DFT results

compound & space group & case & measured & functional & result \\
\hline
trigonal Cd₆S₄SeTe & P3m1, trigonal & - & - & DFT (r2SCAN) & cell parameter a 4.271 Å; c lattice constant 20.91 Å \\
Ba2Cu2Cd2S5 & C2/m & Zn substituting for Cu, 1 in 6 & - & DFT (r2SCAN) & cell parameter a 14.78 Å; length of lattice vector b 4.105 Å; c lattice constant 9.201 Å; ⟨dNN⟩ (dopant site, 3-fold coordination) 2.435 Å; relative change in volume per atom 0.177 % \\
orthorhombic YAlC & Cmcm, orthorhombic & - & - & DFT (r2SCAN) & cell parameter a 3.405 Å; length of lattice vector b 11.44 Å; c lattice constant 5.048 Å \\
D022 VAl₃ & I4/mmm, tetragonal & Hf_Al center (site 2 of 2), 1 in 27 & - & DFT (r2SCAN) & cell parameter a 3.775 Å; c lattice constant 8.273 Å; ⟨dNN⟩ (dopant site, 12-fold coordination) 2.792 Å; relative change in volume per atom 2.073 % \\
Ga4NP2Sb & P3m1 & - & - & DFT (r2SCAN) & cell parameter a 3.805 Å; c lattice constant 12.67 Å; density ρ 4.982 g/cm³; mean nearest-neighbour distance 2.246 Å; shortest interatomic distance 1.948 Å \\
tetragonal Li₂InGaSe₄ & I-4, tetragonal & - & - & DFT (r2SCAN) & cell parameter a 5.930 Å; c lattice constant 11.29 Å \\
tetradymite-type Bi₂Te₂Se & R-3m, rhombohedral & Si_Te center, 1 in 14 & - & r2SCAN+D3(BJ) & cell parameter a 4.290 Å; c lattice constant 30.41 Å; ⟨dNN⟩ (dopant site, 3-fold coordination) 2.769 Å; relative change in volume per atom -2.487 % \\
monoclinic CrPt₂Al₄ & C2/m, monoclinic & Si_Al center (11-fold site), 1 in 24 & - & DFT-PBEsol & cell parameter a 7.337 Å; length of lattice vector b 4.236 Å; c lattice constant 7.211 Å; ⟨dNN⟩ (dopant site, 11-fold coordination) 2.757 Å; relative change in volume per atom -0.400 % \\
thortveitite-type Sc₂Ge₂O₇ & C2/m, monoclinic & Ag_Sc center, 12.5% Ag & - & hybrid DFT (HSE06) & cell parameter a 6.440 Å; length of lattice vector b 8.790 Å; c lattice constant 4.931 Å; ⟨dNN⟩ (dopant site, 6-fold coordination) 2.174 Å; relative change in volume per atom -0.128 % \\
BeO & P42/mnm & - & a = 4.75, c = 2.74 Å (β), density = 2.69 g/cm³ (beta, tetragonal) & hybrid DFT (HSE06) & cell parameter a 4.601 Å; c lattice constant 2.679 Å; density ρ 2.929 g/cm³; mean nearest-neighbour distance 1.613 Å; avg. distance from O to its 4 NNs 1.640 Å \\
tetragonal CuGa₂AsSe₂ & I-4m2, tetragonal & Bi_Se center, 1 in 10 & - & DFT (r2SCAN) & cell parameter a 3.981 Å; c lattice constant 17.14 Å; ⟨dNN⟩ (dopant site, 4-fold coordination) 2.654 Å; relative change in volume per atom 2.240 % \\
Ga₂S₂Te & - & I_Te center in a sheet, 1 in 12 & - & DFT (r2SCAN) & cell parameter a 3.667 Å; distance between the outermost atomic planes 6.375 Å; ⟨dNN⟩ (dopant site, 6-fold coordination) 3.047 Å; relative variation of the area per atom 0.306 % \\
orthorhombic ordered Cd₀.₇₅Hg₀.₂₅O & Pmn2₁, orthorhombic & - & - & DFT (r2SCAN) & cell parameter a 7.359 Å; length of lattice vector b 6.372 Å; c lattice constant 5.660 Å; density ρ 7.532 g/cm³; mean nearest-neighbour distance 2.193 Å; shortest interatomic distance 2.179 Å \\
triclinic Ga₆PAs₂Sb₃ & P1, triclinic & - & - & DFT (r2SCAN) & cell parameter a 4.146 Å; length of lattice vector b 7.208 Å; c lattice constant 10.97 Å \\
trigonal Mg₃Y₃PdAuCu & P3, trigonal & - & - & DFT (r2SCAN) & cell parameter a 7.595 Å; c lattice constant 3.940 Å \\
monoclinic ordered Sb₂Se₀.₅Te₂.₅ & P2/m, monoclinic & - & - & r2SCAN+D3(BJ) & cell parameter a 7.327 Å; length of lattice vector b 4.234 Å; c lattice constant 10.54 Å; density ρ 6.278 g/cm³; mean nearest-neighbour distance 2.997 Å; β (conventional cell) 103.2 deg \\
tetragonal MgHfZrZn & P4mm, tetragonal & - & - & DFT (r2SCAN) & cell parameter a 3.135 Å; c lattice constant 8.214 Å \\
Si2C3 & Cm & F substituting for C (site 6 of 6), 1 in 30 & - & hybrid DFT (HSE06) & cell parameter a 10.14 Å; length of lattice vector b 3.028 Å; c lattice constant 7.356 Å; ⟨dNN⟩ (dopant site, 4-fold coordination) 2.215 Å; relative change in volume per atom 2.340 % \\
DyTlSe2 & R-3m & - & a = 4.19 Å (α-NaFeO2 type), density = 7.44 g/cm³ (α-NaFeO2 type, X-ray) & DFT-PBEsol & cell parameter a 4.113 Å; c lattice constant 22.66 Å; density ρ 7.875 g/cm³; mean nearest-neighbour distance 2.947 Å; shortest interatomic distance 2.849 Å \\
In3AlP4 & I-42m & - & - & DFT (r2SCAN) & cell parameter a 5.795 Å; c lattice constant 11.56 Å \\
Zr2AgSe4 & I41/amd & W substituting for Zr, 1 in 8 & - & DFT (r2SCAN) & cell parameter a 7.890 Å; c lattice constant 11.12 Å; ⟨dNN⟩ (dopant site, 6-fold coordination) 2.666 Å; relative change in volume per atom -1.917 % \\
famatinite-type Cu₃AsSe₄ & - & Ag_As center, 1 in 4 & - & DFT (r2SCAN) & cell parameter a 5.557 Å; c lattice constant 11.10 Å; ⟨dNN⟩ (dopant site, 4-fold coordination) 2.542 Å; relative change in volume per atom -0.007 % \\
monoclinic Hf₂PtS₃Se₃ & Cm, monoclinic & - & - & HSE06+D3 & cell parameter a 18.26 Å; length of lattice vector b 3.648 Å; c lattice constant 6.086 Å; density ρ 7.251 g/cm³; mean nearest-neighbour distance 2.498 Å; β (conventional cell) 90.93 deg \\
orthorhombic MoVS₃Se & Pmm2, orthorhombic & Bi_S center (site 2 of 3), 1 in 12 & - & r2SCAN+D3(BJ) & cell parameter a 3.195 Å; length of lattice vector b 12.50 Å; c lattice constant 5.538 Å; ⟨dNN⟩ (dopant site, 3-fold coordination) 2.968 Å; relative change in volume per atom 2.000 % \\